PBE0 predicts that CdMg2O3 (P-3m1) has a calculated minimum direct band gap of 4.311 eV.